Computed values

Within r2SCAN+U, Mg5Mo2O8 (P-3) is found to have a maximum local moment m_max of 1.69 Bohr magnetons, a spontaneous magnetization of 0.00 T and an energy change from FM to the most stable non-FM ordering of -358 meV per magnetic atom.
CuNiCoFeO4 (Cm) was studied in r2SCAN+U, where its formation energy per atom equals -1.24 eV atom⁻¹.
Cu5FeRh6O13 (P-6m2) was studied in r2SCAN+U, where its crystallographic density D_x equals 6.84 g/cc and its signed distance to the hull of all other phases (positive above) equals 13 meV per atom.
Within r²SCAN, Nb3V2Te4 (Cm) is found to have a formation energy per atom of -0.46 eV atom⁻¹.